First-principles data

## trigonal ordered In₀.₅Ga₀.₅P (P3m1), +1% strain applied along the [0001] axis
DFT (PBEsol) results
mean transverse normal strain: -0.231 %

## trigonal AlTaHfC (P3̄m1), +2.4% strain applied along the [0001] axis
DFT (PBE) results
mean transverse normal strain: -0.565 %

## trigonal AlGa₂In₃N₆ (P3m1), +3% strain applied along the [112̄0] axis
DFT (PBEsol) results
mean transverse normal strain: -0.850 %

## rhombohedral ordered In₀.₅Al₀.₅P₀.₅Sb₀.₅ (R3m), +1% strain applied along the [112̄0] axis
DFT (PBE) results
mean transverse normal strain: -0.244 %

## rhombohedral ordered InGa₀.₅Al₀.₅Se₃ (R3), +0.75% strain applied along the [0001] axis
DFT (PBEsol) results
mean transverse normal strain: -0.186 %

## tetragonal Al₈Cu₄Y (I4/mmm), +3% strain applied along the [110] axis
DFT (PBE) results
mean transverse normal strain: -0.615 %

## hexagonal ordered Y₅Ge₁.₅Si₁.₅ (P6̄2m), -1.5% strain applied along the [0001] axis
DFT (PBE) results
mean transverse normal strain: 0.237 %

## AgIn (P-6m2), +0.75% uniaxial strain along [11-20]
DFT (PBE) results
mean transverse normal strain: -0.242 %

## tetragonal CdGeS₂ (I4/mcm), +0.75% strain applied along the [001] axis
PBE+D3(BJ) results
mean transverse normal strain: -0.212 %

## FeCo9 (P-6m2), +3% uniaxial strain along [1-100]
DFT (PBE) results
mean transverse normal strain: -0.884 %

## PbTiO3 (R3m), -1% uniaxial strain along [0001]
DFT (PBEsol) results
mean transverse normal strain: 0.179 %

## trigonal ZnCdMgO₃ (P3m1), -0.75% strain applied along the [11̄00] axis
DFT (PBE) results
mean transverse normal strain: 0.241 %